First-principles data

Crystal & Case & Theory & Remark & Net s spin on the atom (in its PAW sphere) [electrons] & Net p spin on the atom (in its PAW sphere) [electrons] \\
\hline
indium gallium oxide (amorphous, 1 In per 5 Ga) & O atom (neighbours Ga at 1.86 Å (which has 3 O), In at 2.10 Å (6 O), In at 2.18 Å (5 O); 3.17 Å from the defect) at an O vacancy holding one H (charge 0; as H on metal; the missing O was bonded to 1 In and 2 Ga; nearest metals Ga at 1.8 Å, Ga at 2.0 Å, In at 2.1 Å, Ga at 3.6 Å and Ga at 3.6 Å) & LAK on r2SCAN geometries & a learned potential made the glass; it may ionize in a larger cell; this form is never the stable one in HSE06 & 0.008 & 0.076 \\